{"formula": "ordered CuBSe₀.₅S₁.₅", "sg": "C2, monoclinic", "xc": "r2SCAN", "root-mean-square displacement of copper atoms along a at 298 K [angstrom]": 0.097, "square root of the b-axis mean-square displacement of Cu at 298 K [angstrom]": 0.099, "u_rms of Cu along c at 298 K [angstrom]": 0.093, "root-mean-square displacement of boron atoms along a at 298 K [angstrom]": 0.076, "square root of the b-axis mean-square displacement of B at 298 K [angstrom]": 0.077, "u_rms of B along c at 298 K [angstrom]": 0.077}
{"formula": "NbV₃O₁₀", "sg": "P4̄m2, tetragonal", "case": "electrons", "xc": "HSE06 + SOC", "thermoelectric power (TEP) at 600 K with doping of 1e+18 per cubic centimetre [μV K⁻¹]": -708, "thermoelectric power (TEP) at 600 K with doping of 1e+19 per cubic centimetre [μV K⁻¹]": -510, "thermoelectric power (TEP) at 600 K with doping of 1e+20 per cubic centimetre [μV K⁻¹]": -311, "thermoelectric power (TEP) at 600 K with doping of 1e+21 per cubic centimetre [μV K⁻¹]": -117}
{"formula": "MoPt", "sg": "Pmma, orthorhombic", "case": "at T = 300 K", "xc": "r2SCAN", "remark": "metallic, and in good metals electrons carry most of the heat; the lattice part leaves out scattering by electrons, so may be too high", "electronic thermal conductivity from the Wiedemann–Franz law at 300 K [W/m-K]": 41, "lattice thermal conductivity (kL) [W/m-K]": 16, "monoisotopic lattice thermal conductivity [W/m-K]": 18, "κ_lat (grain size 100 nm) [W/m-K]": 11, "lattice thermal diffusivity αL [mm²/s]": 6.1, "volumetric specific heat at constant volume [MJ/(m³ K)]": 2.59, "Cv-weighted anharmonic phonon linewidth as % of frequency": 0.48}
{"formula": "BiRhS", "sg": "P2₁3, cubic", "case": "holes", "xc": "r²SCAN + SOC", "remark": "The undoped crystal's own electrons and holes change the coefficient by 10 μV/K or more up to 10¹⁹ per cm³ at 600 K and up to 10²⁰ at 900 K, and the second set's often at heavier doping and lower temperature too. Those values hang on the gap, and on giving electrons and holes the same relaxation time. r2SCAN usually makes a gap too narrow. HSE06 gives these bands a gap of 0.74 eV", "thermoelectric power (TEP) at 300 K with doping of 1e+18 per cubic centimetre [μV K⁻¹]": 538, "thermoelectric power (TEP) at 300 K with doping of 1e+19 per cubic centimetre [μV K⁻¹]": 342, "thermoelectric power (TEP) at 300 K with doping of 1e+20 per cubic centimetre [μV K⁻¹]": 161, "thermoelectric power (TEP) at 300 K with doping of 1e+21 per cubic centimetre [μV K⁻¹]": 49}